Computed values

Compound; Space group; Method; Shear modulus [GPa]; Young's modulus of elasticity [GPa]; Poisson ratio; Density [g/cm3]; B [GPa]; Universal anisotropy
K₂ZrGe₂O₇; C2/c, monoclinic; r²SCAN; 42.1; 104; 0.24; 4.08; 63.1; 0.77
Sr₂CoO₄; Cmce, orthorhombic; r²SCAN+U; 69.1; 173; 0.25; 5.39; 117; 0.03